Calculated properties

r²SCAN+rVV10 run on clean Si(001)-(2×1), reaction Si2Cl6(g) → Si2Cl5* + Cl* (dissociative adsorption; the two halves go to the two atoms of one dimer) at whichever two nearby dimer atoms give the lowest path (bare Si and bare Si), 2.36 nm² cell finished: R(Si-Si) in the transition-state geometry, new bond = 3.24 Å, R(Cl-Si) in the transition-state geometry, new bond = 2.44 Å, d(Si–Cl) at the TS (bond cleaved) = 2.15 Å, νi(TS), lower bound = 94 1/cm